1. Rh3CuGa4 (I4/mmm), (100) surface, 6.0 Å film: DFT-HSE06 computed bandgap energy 0.00 eV